crystal  space group  system  functional  remark  r2SCAN final-state (FS) energy of N₂ split into neighbouring adsorbates [eV]
HfMoCo₂Si₂  Pmc2₁  (102) face  r²SCAN  on the HfSi side of (102), next to Co, Hf, Mo and Si  -2.22
TaWB2  P21/m  (21-1) surface  r²SCAN  on (21−1), next to B, Ta and W  -1.71
CrMn₇Si₂B₃  Pmmn  (102) face  r²SCAN  on (102), next to B, Mn and Si  -2.22
ZrRu3Al2  P-3m1  (11-20) surface  r²SCAN  on (11−20), next to Al, Ru and Zr  -1.43